Calculated properties

Within harmonic transition-state theory on optB88-vdW//rev-vdW-DF2, the reaction Al(CH3)2Cl* → Al(CH3)Cl* + CH3* on Al/Rh-terminated RhAl(110) precovered with 3.0 CH2CHCH2 per nm² (1.01 nm² cell) (remark: the same calculation in rev-vdW-DF2 missed its lab check on clean surfaces' barriers; the barrier may be too high, as the path starts above the reactants' lowest state; may be too fast, as any rise to the separated fragments isn't counted) is found to have a log10(kf/s⁻¹) at 200 °C of 2.8, a log10(kf/s⁻¹) at 300 °C of 4.4, a log10(kf/s⁻¹) at 400 °C of 5.5 and a base-10 logarithm of the reaction probability per incident gas molecule at 300 °C, if not blocked by the layer of -1.3. The reaction O-H* + Si2Cl6 → O-Si(SiCl3)Cl2* + HCl (first ligand exchange; SiCl3 = trichlorosilyl) on hydroxylated rutile-SnO₂(110) carrying 4.7 terminal OH nm⁻² and 4.7 bridging OH nm⁻² (1.29 nm² supercell) was studied in HSE06-D3(BJ)//r2SCAN+rVV10 (remark: not checked against measurements; sensitive to the slab's thickness), where its precursor-state adsorption energy before reaction (negative = bound) equals -0.64 eV, its energy change on going from the separated reactants to the separated products equals -0.73 eV, its energy of the separated products relative to the separated reactants, at the best site found equals -0.83 eV, its energy change from separated reactants to products still adsorbed on the surface equals -0.90 eV and its desorption energy of the gaseous product equals 0.17 eV. The etch step (*O)3Si(OH) + HF(g) → (*O)2SiF(OH) + *OH (HF breaking the Si-O back bond, with a neighbouring group of the surface as the proton's relay) on amorphous SiO₂ surface bearing 1.4 free OH groups per square nanometer (at the Si atom initially coordinated to four O atoms at 1.62, 1.64, 1.64 and 1.66 Å, breaking the 1.64 Å bond, 1.45 nm² supercell) was studied in rev-vdW-DF2//r2SCAN+rVV10 (remark: r2SCAN+rVV10 missed its lab check on barriers; one patch of a glass that a learned potential made; one site of one small amorphous model; other bonds change too; the surface is metastable, as it has a lower form), where its reaction barrier measured from the adsorbed initial state equals 1.63 eV, its relative TS energy (separated reactants = 0) equals 1.04 eV and its reverse barrier equals 1.89 eV. Within PBE0-D3(BJ)//ωB97X-D3(BJ), the gas-phase dissociative ionization e⁻ + LaH(tBu)2 → LaH(tBu) + tBu⁺ + 2 e⁻ (remark: not checked against measurements) is found to have a thermochemical threshold at 0 K of 9.05 eV. A Ti dopant on a Hf site adjacent to a F interstitial defect in baddeleyite-type HfO₂ (charge -2, spin 1/2, about C1 symmetry, nucleus: Ti with 7 O at 1.97 to 2.39 Å, part of the defect and with the most spin) was studied in HSE06 (remark: transition-metal guests' couplings missed their lab check; the orbital term is left out, and may be large), where its axial component of the ⁴⁷Ti hyperfine tensor, (A∥ − a_iso)/2 equals 16.4 MHz. Within r²SCAN, an O atom (of a hydroxyl; neighbours In at 2.12 Å (which has 6 O), In at 2.12 Å (5 O), In at 2.64 Å (6 O); H at 0.972 Å; 0.97 Å from the defect) at two interstitial H from a split H2 (charge 0; as one H on metal and a hydroxyl; the metals nearest to either H are In at 1.8 Å, Ga at 2.3 Å, In at 2.7 Å, In at 2.7 Å and In at 2.8 Å) in non-crystalline In-Ga oxide of metal composition In:Ga = 1:1 (remark: not checked against measurements; a learned potential made the glass; with the core hole its sign may differ) is found to have an initial-state O 1s core-level binding energy shift relative to the O average in the defect-free film of 0.63 eV and an O 1s binding energy shift without final-state effects, relative to the same atom in the absence of the defect of 1.40 eV. Within DD-PBE0 on HSE06 geometries, a W dopant on an Al site in wurtzite AlN (space group P6₃mc) (charge +2, spin 1/2, about Cs symmetry, nucleus: Al with 4 N at 1.85 to 1.94 Å, 3.21 Å from the atom with the most spin, mean of 2 alike) is found to have a ²⁷Al nuclear quadrupole coupling constant (NQCC) of 7.59 MHz and an atomic spin population (Voronoi partitioning) of 0.009 electrons. Within r²SCAN, an O atom (bonded to 1 In, 1 Ga and 2 Zn at 1.87 to 2.38 Å) in amorphous In-Ga-Zn oxide (In:Ga:Zn = 2:3:1) (defect-free, quenched sample 4) (remark: such values missed their lab check; a learned potential made the glass) is found to have a ¹⁷O quadrupolar coupling constant C_Q of -2.65 MHz and an EFG tensor asymmetry of 0.56.